First-principles data

Formula; Case; Theory; Remark; Result
interstitial H atom in the vicinity of the a-La2O3/a-SiO2 interface; 5.5 Å from interface 1 in a-La2O3, coordinated by 1 La and 1 O in the +2 charge state and by 4 La in the -1 charge state; r2SCAN; "one site in one model; a metastable level in HSE06; the H stays a proton, with its electrons on the stack's own atoms; not converged with the cell's size; its depth differs with its charge; the same calculation in HSE06 missed its lab check"; ε(0/-1) − E_VBM, a-La2O3 1.39 eV
oxygen vacancy (V_O) close to the interface between amorphous La2O3 and amorphous HfO2; 4-coordinated site (all La) in amorphous La2O3, 3.5 Å away from interface 1; HISS; "one site in one model; the glass itself may hold the carrier; the defect moves or rebonds away from this site; includes a wider rearrangement of the stack; not converged with the cell's size; a lower structure may be missing; the same calculation in HSE06 missed its lab check"; ε(+2/0) − E_VBM, a-La2O3 4.68 eV